{"formula": "free-standing 2H-MoTe2 monolayer containing C_Te next to V_Te in the opposite Te sublayer", "xc": "dielectric-dependent range-separated hybrid r2SCAN", "remark": "the defect holds the carrier little better than the perfect sheet does; such values missed their lab check", "charge-state transition level (1-/2-) referenced to the VBM [eV]": 2.00, "charge-state transition level (1-/2-) under the CBM [eV]": -0.09, "absolute (-1/-2) transition level (vacuum level = 0) [eV]": -3.40}
{"formula": "adjacent Nb-on-Mo and P-on-S substitution pair in suspended monolayer 2H-MoS2", "xc": "dielectric-dependent range-separated hybrid r2SCAN", "remark": "depends on the cell's size; such values missed their lab check", "charge-state transition level (1+/0) referenced to the VBM [eV]": 0.15, "charge-state transition level (1+/0) under the CBM [eV]": 2.61, "absolute (+1/0) transition level (vacuum level = 0) [eV]": -6.51}
{"formula": "CaF2", "sg": "Fm-3m", "case": "Y on Ca's site next to a vacancy of F, in its lowest form at each charge", "xc": "r2SCAN meta-GGA", "remark": "not checked against measurements", "charge-state transition level (1+/0) referenced to the VBM [eV]": 6.60, "d(E_T − E_V)/dp, +1/0 level [meV/GPa]": 14, "pressure coefficient of the energy separation from the (+1/0) level up to the CBM [meV/GPa]": 53}
{"formula": "zinc-blende GaSb", "sg": "F-43m", "case": "I on Sb's site", "xc": "DD-RSH-CAM", "remark": "an unsure finite-size correction; spin-orbit coupling matters here, and is left out", "charge-state transition level (2+/0) referenced to the VBM [eV]": 0.72, "charge-state transition level (2+/0) under the CBM [eV]": 0.29}
{"formula": "sapphire (Al2O3)", "case": "Zr_{Al}–Si_{Al} center, lowest formation energy configuration for each q", "xc": "DD-r2SCAN", "remark": "the pair may not be bound; its two charges lie on unlike sites or axes; not checked against measurements", "charge-state transition level (2+/0) referenced to the VBM [eV]": 6.67, "d(E_T − E_V)/dp, +2/0 level [meV/GPa]": 27, "pressure coefficient of the energy separation from the (+2/0) level up to the CBM [meV/GPa]": 24}
{"formula": "wurtzite ZnO", "sg": "P63mc", "case": "Si on Zn's site next to a vacancy of O, net spin 1 μB at charge +3 and 0 μB at charge +2", "xc": "HSE06 hybrid DFT", "remark": "one charge is never the lowest (negative U); the pair isn't bound at some charges", "charge-state transition level (3+/2+) referenced to the VBM [eV]": 1.21, "charge-state transition level (3+/2+) under the CBM [eV]": 1.33}
{"formula": "BN", "sg": "F-43m", "case": "Pd on B's site", "xc": "DD-RSH-CAM", "remark": "less sure for a partly filled d or f shell", "charge-state transition level (1-/2-) referenced to the VBM [eV]": 5.03, "charge-state transition level (1-/2-) under the CBM [eV]": 1.51, "charge-state transition level (2-/3-) referenced to the VBM [eV]": 6.13, "charge-state transition level (2-/3-) under the CBM [eV]": 0.41}
{"formula": "S3SeZn4", "sg": "P-43m, #215", "case": "point defect Pd_{i}, alloy with an ordered atomic arrangement", "xc": "r2SCAN with HSE06 band edges", "remark": "a lower state may be missing; less sure for a partly filled d or f shell; the host's gap may be too narrow", "charge-state transition level (1+/0) referenced to the VBM [eV]": 0.94, "charge-state transition level (1+/0) under the CBM [eV]": 2.09}
{"formula": "substitutional defect Os_Pt in an unsupported 1T-PtS2 sheet one monolayer thick", "xc": "rev-vdW-DF2", "remark": "such values missed their lab check", "charge-state transition level (1-/2-) referenced to the VBM [eV]": 2.40, "charge-state transition level (1-/2-) under the CBM [eV]": -0.64, "absolute (-1/-2) transition level (vacuum level = 0) [eV]": -4.16}
{"formula": "MgZnSe2", "sg": "P-4m2", "case": "Ir on Zn's site, an ordered alloy", "xc": "HSE06 hybrid DFT", "remark": "spin-orbit coupling matters here, and is left out; less sure for a partly filled d or f shell; a charge may not be stable; the host's gap may be too narrow", "charge-state transition level (2+/1+) referenced to the VBM [eV]": 0.28, "charge-state transition level (2+/1+) under the CBM [eV]": 2.67}
{"formula": "cubic In2O3", "case": "N_{O}–Ge_{In} center, lowest formation energy configuration for each q", "xc": "r2SCAN meta-GGA", "remark": "its two charges lie on unlike sites or axes; not checked against measurements", "charge-state transition level (3+/0) referenced to the VBM [eV]": 0.75, "d(E_T − E_V)/dp, +3/0 level [meV/GPa]": -28, "pressure coefficient of the energy separation from the (+3/0) level up to the CBM [meV/GPa]": 61}
{"formula": "Al3InP4", "sg": "P-43m, #215", "case": "point defect Cl_{i}, alloy with an ordered atomic arrangement", "xc": "DD-RSH-CAM", "remark": "a lower state may be missing; this method missed its lab check", "charge-state transition level (1+/1-) referenced to the VBM [eV]": 1.46, "charge-state transition level (1+/1-) under the CBM [eV]": 1.09}